Task: estimate the DD-r2SCAN result for the complex formed by a substitutional magnesium impurity at the silicon site and a substitutional boron impurity at the carbon site in 4H-SiC (on the quasi-cubic site of C and the quasi-cubic site of Si, net spin 0 μB at charge -1 and 1 μB at charge -2, in a metastable form at charge -1) (remark: such values missed their lab check).
Answer: relaxation energy (charge -1, from the geometry of charge -2) 0.40 eV, Huang Rhys factor (charge -1, from the geometry of charge -2) 5.7, effective phonon energy (charge -1, along the -1/-2 configuration coordinate) 63 meV, relaxation energy (charge -2, from the geometry of charge -1) 0.44 eV, Huang Rhys factor (charge -2, from the geometry of charge -1) 5.9 and effective phonon energy (charge -2, along the -1/-2 configuration coordinate) 69 meV

Task: estimate the r²SCAN result for an O atom (of a hydroxyl; neighbours Ga at 2.00 Å (which has 4 O), Zn at 2.01 Å (4 O), Ga at 2.19 Å (3 O); H at 1.008 Å; 1.01 Å from the defect) at interstitial H (charge -1; as a hydroxyl; nearest metals Ga at 2.5 Å, Zn at 2.5 Å, Ga at 2.5 Å, Ga at 2.7 Å and Ga at 2.8 Å) in amorphous gallium zinc oxide with an atomic Ga:Zn ratio of 2:1 (remark: not checked against measurements; a learned potential made the glass; metals trap two of the electrons; without the cell's charged background, about 0.2 eV higher per unit of positive charge; with the core hole its sign may differ).
Answer: initial-state O 1s binding-energy shift (relative to its element's mean in the defect-free film) 0.99 eV and initial-state O 1s binding-energy shift (relative to the same atom without the defect) 0.71 eV

Q: What does r²SCAN give for a Ga atom (bonded to 5 O and 1 H; to 5 O without the defect; 2.10 Å from the defect) at an O vacancy with one H 3.9 Å away (charge -1; as H on metal; the missing O was bonded to 1 In, 2 Ga and 1 Zn; the metals nearest to the vacant site are Zn at 1.5 Å, Ga at 1.8 Å, Ga at 2.1 Å, Zn at 2.6 Å and In at 3.6 Å) in amorphous In-Ga-Zn-O (In:Ga:Zn = 2:3:1) (remark: not checked against measurements; a learned potential made the glass; metals trap two of the electrons, and in HSE06 such forms are almost never as stable as charge +1; without the cell's charged background, about 0.2 eV higher per unit of positive charge; with the core hole its sign may differ)?
A: The initial-state Ga 1s binding-energy shift (relative to its element's mean in the defect-free film) is 0.16 eV and the initial-state Ga 1s binding-energy shift (relative to the same atom without the defect) is 0.34 eV.

Q: What does LAK on r2SCAN geometries give for an O atom (bonded to 1 Ga and 3 Zn at 1.84 to 2.05 Å) in amorphous gallium zinc oxide with an atomic Ga:Zn ratio of 1:5 (defect-free, quenched sample 3) (remark: such values missed their lab check; a learned potential made the glass)?
A: The quadrupole coupling C_Q of ¹⁷O is -3.00 MHz.

Q: What does r2SCAN+rVV10 give for a vacuum-separated ZrO2 (001) slab containing 6 cation planes and constructed from the non-centrosymmetric orthorhombic structure (space group Pca2_1) (polar axis c, 1×2 cell, with 3 × (F⁻ added on the positive face and O replaced by F on the negative face) per 53 Å² cell) (remark: not checked against measurements; it may have no barrier to the lower form; only metastable)?
A: The vacuum level at the polarization's positive face minus that at its negative face is -0.31 eV.

Task: estimate the r²SCAN result for an O atom (bonded to 3 In and 1 Zn; 3.38 Å from the defect) at an O vacancy (charge 0; the missing O was bonded to 1 In, 1 Ga and 2 Zn; nearest metals In at 1.7 Å, Zn at 1.9 Å, Zn at 2.2 Å, Ga at 2.6 Å and In at 3.6 Å) in amorphous In-Ga-Zn-O (In:Ga:Zn = 3:2:1) (remark: not checked against measurements; a learned potential made the glass; includes a lasting rearrangement of the glass; with the core hole its sign may differ).
Answer: initial-state O 1s binding-energy shift (relative to its element's mean in the defect-free film) 0.06 eV and initial-state O 1s binding-energy shift (relative to the same atom without the defect) 0.03 eV

Task: estimate the RPBE on rescaled rev-vdW-DF2 geometries result for oxygen outdiffusion at silicon-terminated tetragonal WSi2(112) (1.2 O atoms/nm², from its most stable site 2.15 to 4.3 Å deep to that up to 2.15 Å deep) (remark: not checked against measurements; not the effective barrier, as the route passes a lower minimum that would trap the atom).
Answer: energy of the saddle point relative to the starting site (without zero-point energy) 0.28 eV

Q: What does LAK on r2SCAN geometries give for a Zn atom (neighbours O at 1.96 and 1.97 Å; H at 1.64 Å; nearest metal Zn at 2.73 Å; 1.47 Å from the defect) at an O vacancy with one H 2.3 Å away (charge -1; as H on metal; the missing O was bonded to 1 In and 2 Zn; the metals nearest to the vacant site are Zn at 1.5 Å, Zn at 1.6 Å, In at 1.8 Å, In at 3.0 Å and In at 3.7 Å) in amorphous In-Zn oxide (In:Zn = 5:1) (remark: such values missed their lab check; a learned potential made the glass; it may ionize in a larger cell; metals trap two of the electrons, and in HSE06 such forms are almost never as stable as charge +1)?
A: The quadrupole coupling C_Q of ⁶⁷Zn is 7.9 MHz and the field-gradient asymmetry η is 0.85.

Task: estimate the PBE0-D3(BJ)/SMD//B3LYP-D4 result for aqueous Hf-O scission with H3PO4 as the etching species (Hf(OH)F2-OHf(OH)3 cluster for HfO2) (3 further explicit waters, etchant at 1 mol/L, a path on which the metal first binds the new group) (remark: this method missed its lab check; the change with temperature is unreliable; the metal has fewer neighbors than in many solids, so may react far more easily than its film; the metal may hold too few waters; ωB97M-V's barriers on metals are below measured ones; forms with a further bridge, which can be much lower, were left out).
Answer: log10 of the Eyring rate per bond in s⁻¹ (80 °C, 1 mol/L of etchant) 5.3 and log10 of the Eyring rate per bond in s⁻¹ (160 °C, 1 mol/L of etchant) 6.2

Task: estimate the DD-r2SCAN result for Al on Sn's site in rutile SnO2 (space group P42/mnm) (net spin 1 μB at charge 0 and 0 μB at charge -1).
Answer: mass-weighted displacement ΔQ between the charge states (0/-1) 2.92 amu^½ Å and largest displacement of an atom between the charge states (0/-1) 0.21 Å

Q: What does r2SCAN+rVV10 give for a neutral In atom on Ge's site in bare Ge(111)-(2×2) surface with adatoms (1.66 nm² cell) (remark: this method missed its lab check; may include the trapping of the dopant's carrier)?
A: The segregation energy from the sixth atomic layer to an adatom's place (negative if favourable) is -0.91 eV, the segregation energy from the sixth atomic layer to the top atomic layer (a site that bears an adatom) (negative if favourable) is -0.54 eV, the segregation energy from the sixth atomic layer to the top atomic layer (a threefold site) (negative if favourable) is 0.03 eV, the segregation energy from the sixth atomic layer to the second atomic layer (negative if favourable) is -0.23 eV and the segregation energy from the sixth atomic layer to the third atomic layer (negative if favourable) is -0.15 eV.

Q: What does r2SCAN+rVV10 give for the etch reaction 1/2 Ga2O3(s) + 3 HCl(g) + PEt3(g) → GaCl3(PEt3)(g) + 1.5 H2O(g) of bulk Ga2O3 (space group C2/m)?
A: The overall reaction energy per atom removed is -1.76 eV.

Task: estimate the PBEsol ΔSCF on r2SCAN+rVV10 geometries result for a surface In atom (bonded to 5 O, and to O of the adsorbate; 1.2 Å below the adsorbate-free surface's top heavy atom; In-O 2.10 to 2.34 Å, In-adsorbate O 2.33 Å) beside intact adsorbed HCOOH on hydroxylated (111)-oriented slab of bixbyite In2O3 with 3.4 bridged OH groups per nm² (coverage 0.56 per nm²) (remark: at best metastable, as a reacted form is lower).
Answer: core-level In 3d5/2 binding-energy shift (relative to the substrate's own line) 0.16 eV

Q: What does r²SCAN give for a Ga atom (bonded to 5 O; to 4 O without the defect; 3.83 Å from the defect) at interstitial H (charge -1; as H on metal; nearest metals Zn at 1.6 Å, Zn at 1.7 Å, Zn at 2.8 Å, Zn at 2.8 Å and Ga at 3.0 Å) in amorphous In-Ga-Zn-O (In:Ga:Zn = 2:1:3) (remark: not checked against measurements; a learned potential made the glass; usually not the lowest form at this charge; without the cell's charged background, about 0.2 eV higher per unit of positive charge; with the core hole its sign may differ)?
A: The initial-state Ga 1s binding-energy shift (relative to its element's mean in the defect-free film) is -0.06 eV and the initial-state Ga 1s binding-energy shift (relative to the same atom without the defect) is -0.38 eV.

Task: estimate the RPBE//rev-vdW-DF2 result for the conversion of surface-bound CH3OH to surface-bound CH2OH and one H adatom on Rh(111) with acac preadsorbed at an areal density of 1.9 nm⁻² (1.57 nm² cell, acac: acetylacetonate) (remark: the barrier may be too high, as the path starts above the reactants' lowest state; any barrier to entering the layer is left out).
Answer: energy of the transition state relative to the gas-phase reactant 0.75 eV

Task: estimate the HSE result for a substitutional cobalt impurity at the gallium site in GaN (charge +1, spin 5/2, about C3v symmetry, nucleus: Ga with 4 N at 1.94 to 1.99 Å, 3.2 Å from the atom with the most spin, mean of 3 alike) (remark: the isotropic part lacks core polarization).
Answer: principal ⁶⁹Ga hyperfine value (smallest in size) 0.84 MHz, principal ⁶⁹Ga hyperfine value (middle in size) -3.29 MHz and principal ⁶⁹Ga hyperfine value (largest in size) -3.92 MHz

Task: estimate the PBE0-D3(BJ)//ωB97X-D3(BJ) result for the homogeneous gas-phase protolytic reaction between IrF6 and PH3 producing Ir(PH2)F5 and HF (remark: the same calculation in ωB97M-V missed its lab check on activation energies; strong spin-orbit coupling is left out).
Answer: transition-state enthalpy at 298 K (relative to the separated reactants, quartet path, step 1 of 2) -29.0 kJ/mol

Task: estimate the RPBE on rescaled r2SCAN geometries result for an unsupported nanowire of diameter 1.14 nm with its axis along [110], made of PtAl2 (space group Fm-3m) (25 atoms per repeat, as Al16Pt9) (remark: this method missed its lab check on elements' work functions).
Answer: work function 4.16 eV

Task: estimate the rev-vdW-DF2//r2SCAN+rVV10 result for the reaction O-W(NtBu)2(NMe2)* + NH3 → O-W(NtBu)(NH2)(NHtBu)(NMe2)* (addition across a double bond; following O-H* + W(NtBu)2(NMe2)2 → O-W(NtBu)2(NMe2)* + HNMe2; the grafted W is bonded to one O of the surface) on (101)-oriented alpha-cristobalite SiO2 with a silanol number of 4.9 OH/nm2 (all single silanols) (1.63 nm² cell) (remark: not checked against measurements).
Answer: transition-state energy (relative to the separated reactants) 0.90 eV and reverse barrier 0.65 eV

Task: estimate the RPBE//r2SCAN+rVV10 result for the removal of one surface atom as Pd(g) on clean Pd(100) (1.21 nm² cell) (remark: not checked against measurements; an upper bound; its electronic state is in doubt; r2SCAN+rVV10's magnetism here may be an artefact).
Answer: removal energy (at the easiest site found, with any ligands taken from the surface) 3.61 eV

Q: What does PBEsol on HSE06 geometries give for the complex formed by a substitutional zirconium impurity at the hafnium site and a substitutional lanthanum impurity at the hafnium site in monoclinic HfO2 (charge 0, spin 1/2, about C1 symmetry, nucleus: O with 1 O at 2.09 Å and 4 Hf at 2.19 to 2.46 Å, 2.09 Å from the atom with the most spin)?
A: The isotropic ¹⁷O hyperfine coupling a is -53.4 MHz, the axial ¹⁷O hyperfine coupling b (A∥ = a + 2b) is -61.4 MHz, the quadrupole coupling eQVzz/h of ¹⁷O is -5.63 MHz and the net spin on the atom (in its Voronoi cell) is 0.390 electrons.

Q: What does r2SCAN+rVV10 give for the etch step (*Si)2(*SiH)Si(NH2) + HF(g) + HF(g) → (*Si)(*SiH)SiF(NH2) + *SiH + HF(g) (HF breaking the Si-Si back bond, with a second HF as the proton's relay) on Si(100)-(2×1), with one NH2 and one H on each dimer, and every NH2 on the same side of the row (1.18 nm² cell) (remark: its k-points omit Γ, so the gap may be too wide)?
A: The highest occupied level of the slab (before the step, relative to vacuum) is -4.53 eV, the lowest unoccupied level of the slab (before the step, relative to vacuum) is -3.02 eV, the highest occupied level of the slab (after the step, with any gaseous product gone, relative to vacuum) is -4.54 eV and the lowest unoccupied level of the slab (after the step, with any gaseous product gone, relative to vacuum) is -2.87 eV.

Q: What does DD-RSH-CAM give for a substitutional chlorine impurity at the arsenic site in Ga7AlAs8 (space group F-43m) (an ordered alloy, on the 16e site with 4 Ga neighbours at a mean 2.46 Å) (remark: a further charge may be stable)?
A: The highest stable charge is 2 e and the lowest stable charge is 0.00 e.

Task: estimate the G0W0@ωB97X-D3(BJ)//ωB97X-D3(BJ) result for gaseous SnEt2Cl2 (name: dichlorodiethyltin) (remark: not checked against measurements).
Answer: binding energy of occupied level 8 (counted from the highest, with levels of like energy grouped) 13.2 eV, binding energy of occupied level 9 (counted from the highest, with levels of like energy grouped) 13.6 eV, binding energy of occupied level 10 (counted from the highest, with levels of like energy grouped) 14.3 eV, binding energy of occupied level 11 (counted from the highest, with levels of like energy grouped) 15.2 eV, binding energy of occupied level 12 (counted from the highest, with levels of like energy grouped) 15.8 eV and binding energy of occupied level 13 (counted from the highest, with levels of like energy grouped) 16.4 eV

Q: What does r²SCAN give for an O atom (bonded to 2 In and 1 Ga; 2.99 Å from the defect) at an O vacancy (charge +2; the missing O was bonded to 1 In and 2 Ga; nearest metals Ga at 2.0 Å, In at 2.6 Å, Zn at 2.8 Å, Ga at 2.8 Å and Ga at 3.2 Å) in low-density a-InGaZnO4 (ρ = 5.24 g/cm³) (remark: such values missed their lab check; a learned potential made the glass; includes a lasting rearrangement of the glass)?
A: The quadrupole coupling C_Q of ¹⁷O is 3.81 MHz and the field-gradient asymmetry η is 0.82.

Q: What does rev-vdW-DF2 give for SiHI2 adsorbed on Si-terminated IrSi(011) (axes b < a < c) precovered with 8.3 I per nm² (1.57 nm² cell) (remark: the layer rearranges into a higher form than its reference, and a lower one may exist; an adsorbed state may be short-lived)?
A: The net Bader charge on the adsorbate is -0.18 e, the work function change on adsorption is 0.09 eV and the highest harmonic wavenumber of the adsorbate is 2123 cm-1.

Task: estimate the r2SCAN+rVV10 result for the reaction P=O + HCl → P(Cl)-OH of one molecule with one P=O bond in phosphosilicate glass with one P to eight Si (modelled as Si32P4O74) (at one 1.45 Å bond picked for a low transition state and for a low product, with the attacked P bonded to 4 O, and the double bond's O to 1 P) (remark: barely checked against measurements; the glass is a bond-switching model; probably about 0.2 eV too low, to judge by coupled cluster on molecules; a higher saddle may lie on the way).
Answer: transition-state energy (relative to the free gas and the empty glass) 0.87 eV and activation barrier (from the molecule's lowest state beside the bond) 0.05 eV

Task: estimate the r2SCAN molecular dynamics result for one impact of a neutral 5 eV Cl atom on bare TiN(100) (incident along the normal, aimed at a point 0.1 Å from the highest Ti atom, on a line that passes 0.10 Å from Ti 0.2 Å below the top and 0.10 Å from N 2.2 Å below the top, slab at 0 K, depths below the host's highest atom, negative above it) (remark: the total energy wasn't well conserved; one trajectory, not a mean).
Answer: kinetic energy of the slab (at 76.1 fs) 3.77 eV, kinetic energy of the slab (at 97.8 fs) 3.45 eV, kinetic energy of the slab (at 170.7 fs) 2.37 eV, kinetic energy of the slab (at 223.6 fs) 2.26 eV, kinetic energy of the slab (at 292.1 fs) 3.39 eV and kinetic energy of the slab (at 367.6 fs) 2.38 eV

Q: What does PBEsol at r2SCAN's lattice give for B on Mg's site next to a vacancy of Mg in MgO (space group Fm-3m) (charge -1, Cs symmetry, local vibrational mode: the highest of 4) (remark: its lab check passed, but had no case like this)?
A: The harmonic wavenumber is 1239 cm-1.

Q: What does BEEF-vdW on rev-vdW-DF2 geometries give for an ordered monolayer of the carboxylic acid C13H26O2 (R-COOH → RCOO* + H*, R = dodecyl, H* on a surface anion) on clean α-Al2O3(1-102) surface (2.74 molecules per nm², 2 per cell) (remark: this kind of calculation missed its lab check; such changes were mostly too negative)?
A: The change in work function on coating (the step in the vacuum level, with no band bending) is -0.97 eV.

Q: What does r²SCAN give for N on O's site near the interface of amorphous HfO2 on amorphous InGaZn4O7 (5.5 Å into the amorphous HfO2 from interface 2, at a site bonded to 4 Hf, Fermi level at the VBM of amorphous InGaZn4O7, against N2 molecules and O2 molecules) (remark: one site in one model; not checked against measurements)?
A: The formation energy (charge 0) is 5.55 eV and the formation energy (charge -1) is 6.35 eV.

Q: What does HSE06-D3(BJ)//r2SCAN+rVV10 with a CCSD(T) cluster correction give for the etch step (*N)2(*NH)GeF + HCl(g) → (*N)2GeClF···*NH2 (HCl adding across the Ge-N back bond (to *NH); Ge in place of the reacting Si atom) on β-Si3N4(0001) (NH2: 6.0 nm⁻², NH: 6.0 nm⁻²) (1.50 nm² cell) (remark: not checked against measurements; a proton is already shared or passed in the adsorbed state)?
A: The adsorption energy before reaction (negative if bound) is -0.94 eV.